* Ruddlesden-Popper Ca3Ti2O7, (001) film at -2% biaxial strain, space group Cmc21, the ideal Ruddlesden-Popper cell's axes a ≤ b: r2SCAN+rVV10 (remark: not checked against measurements) cell parameter a 3.747 angstrom, length of lattice vector b 3.747 angstrom, c lattice parameter 19.770 angstrom, V per formula unit 138.80 Å3, average M–X–M angle between connected octahedra 155.6 deg
* monoclinic (P21/c) ZrO2 with Lu on 6.25% of the cation sites and compensating vacancies on 1.56% of the O sites, stress-free, one quasi-random Zr30Lu2O63 cell: hybrid DFT (HSE06) (remark: not checked against measurements) shortest edge length of the pseudo-cubic unit cell 5.165 angstrom, intermediate axis length of the pseudocubic unit cell 5.208 angstrom, max(a_pc, b_pc, c_pc) 5.331 angstrom
* zinc-blende gallium arsenide [F-43m], Nb substitutional on Ga: DD-RSH-CAM ZPL energy for electron capture by the +1 charge state 1.30 eV, reorganisation energy λ for electron capture by a centre of charge +1 0.13 eV, ⟨ħω⟩ (e⁻ capture, initial q = +1) 26 meV, lower bound on the Huang–Rhys factor S for electron capture in charge state +1 4.9, classical ΔE_b for nonradiative electron capture at charge +1 2.62 eV, emission peak energy for radiative electron capture in charge state +1 1.17 eV
* free-standing single layer of 1T-SnSe2 with one Sn atom missing: r2SCAN+rVV10 favored charge state with the Fermi energy at the gap centre 0.00 e
* H at an interstitial site in amorphous Ga-Zn oxide (Ga:Zn = 2:1 at. ratio), N = 168 atoms, sample 7: hybrid DFT (HSE06) (remark: a learned potential made the glass; not checked against measurements; the RPA puts such levels lower in energy) energy below the CB edge at which the formation energies of the most stable +1 site and the most stable -1 site cross (hydride only for charge -1) -0.25 eV, defect level +1/-1 below E_C (positive = below the CBM), with each charge state at its minimum-energy site -0.17 eV
* gaseous SnF4(CO)⁻, doublet, in loosely held pieces, anion of: carbonyltetrafluorotin: ωB97X-D3(BJ) Hirshfeld charge q(Sn) 0.49 e, minimum Hirshfeld charge on a single F atom -0.38 e, most positive Hirshfeld charge on a single F atom -0.35 e, Hirshfeld N_α − N_β for the Sn atom 0.61, minimum Hirshfeld spin population on any F atom 0.05, maximum Hirshfeld spin population ρ_s(F) 0.15
* Cu(111) + 1.1 I nm⁻² (terrace), etch step *Cu + *I → CuI(g) (the Cu is an adatom, and takes I from the terrace), cell area 0.88 nm²: RPBE//r2SCAN+rVV10 (remark: not checked against measurements) overall reaction energy to the desorbed products 1.55 eV, ΔE_rxn (to adsorbed products) -0.11 eV, E_des(product) 1.66 eV
* amorphous In-Ga-Zn oxide (In:Ga:Zn = 4:2:3), O atom (bonded to 1 In, 2 Ga and 1 Zn; 2.97 Å from the defect) at an O vacancy holding one H (charge -1; as H on metal; the missing O was bonded to 1 In, 1 Ga and 2 Zn; nearest metals In at 1.4 Å, In at 2.1 Å, In at 2.1 Å, Zn at 3.0 Å and Ga at 3.4 Å): LAK on r2SCAN geometries (remark: such values missed their lab check; a learned potential made the glass; metals trap two of the electrons, and in HSE06 such forms are almost never as stable as charge +1) ¹⁷O C_Q 2.57 MHz
* Ga2O3 with an amorphous structure, O atom (bonded to 3 Ga; 2.74 Å from the defect) at an O vacancy holding one H (charge -1; as H on metal; the missing O was bonded to 4 Ga; nearest metals Ga at 1.2 Å, Ga at 1.5 Å, Ga at 3.2 Å, Ga at 3.4 Å and Ga at 3.4 Å): LAK on r2SCAN geometries (remark: such values missed their lab check; a learned potential made the glass; metals trap two of the electrons, and in HSE06 such forms are almost never as stable as charge +1) ¹⁷O C_Q 5.16 MHz
* Al3Hf [I4/mmm], antisite Hf on the Al sublattice, Al sublattice 4d, Strukturbericht D0_22: r2SCAN + defect scattering theory (remark: not checked against measurements) direction-averaged residual resistivity per atomic percent in the dilute limit 31.0 μΩ cm per at.%, a-axis residual resistivity per atomic percent in the dilute limit 30.0 μΩ cm per at.%, specific residual resistivity along the c axis (dilute limit) 33.0 μΩ cm per at.%
* diamond cubic silicon [Fd-3m], interstitial Ta, charge 0, spin 1/2, about C3v symmetry, nucleus: Si with 4 Si at 2.35 to 2.36 Å, 6.09 Å from the atom with the most spin, mean of 6 alike: PBEsol on HSE06 geometries (remark: sensitive to the k-mesh) site spin magnetisation (Voronoi-cell integration) 0.006 electrons
* β-ZrF4(100) with one added ZrF4 unit, reaction Zr(CH3)2* + F* + Al(CH3)3(g) → Zr(CH3)3* + AlF(CH3)2(g) at the added Zr atom (originally bonded to 6 F), cell area 1.54 nm²: ωB97M-V//r2SCAN+rVV10 (remark: not checked against measurements) energy of reaction for ligand uptake 0.76 eV
* SiF3-OSi(NH2)3 + F⁻ reaction in water (Si–O cleavage, silicon oxynitride cluster model), plus 3 explicit H2O, etchant conc. 1 M, proceeding associatively: ωB97M-V/SMD//B3LYP-D4 (remark: this method missed its lab check) free energy of the Si–O bond-breaking transition state TS4 relative to the isolated reactants at 25 °C 16.5 kJ mol⁻¹, ΔG_PC relative to isolated reactants (T = 25 °C) -17.2 kJ mol⁻¹
* amorphous SiO2 functionalized with Si-CH3 at 4.1 groups per nm², etch step (*O)3Si(CH3) + H2O(g) → (*O)2Si(CH3)(OH) + *OH (H2O breaking the Si-O back bond), Si center with bond distances of 1.62, 1.64 and 1.67 Å to O and 1.85 Å to C before reaction, 1.62 Å bond cleaved, 1.45 nm² simulation cell: r2SCAN+rVV10 (remark: may include the release of crowding strain; one patch of a glass that a learned potential made; one site of one small amorphous model) Δμ_⊥ per cell (initial surface → adsorbed products, outward positive) -0.04 e Å
* polar orthorhombic (Pca21) HfO2 with Sr on 3.12% of the cation sites and compensating vacancies on 1.56% of the O sites, (001) film, +2% biaxial strain, one Hf31SrO63 SQS: HSE06 on r2SCAN+rVV10 geometries (remark: not checked against measurements) calculated band gap E_g (counting any defect levels) 5.1 eV
* bare W(110), reaction [C2H5O]* + Hf(NMe2)4 → NMe2* + [C2H5O]Hf(NMe2)3 (Hf(NMe2)4 = tetrakis(dimethylamido)hafnium) at a full inhibitor layer of ethanol (bound by EtOH → C2H5O* + ½ H2; 6.7 per nm²), less one molecule per cell,, 1.48 nm² cell: optB88-vdW//r2SCAN+rVV10 (remark: not checked against measurements; from a constrained structure, not a true saddle; the reference layer relaxed to a lower form) apparent activation energy relative to the separated reactants 2.87 eV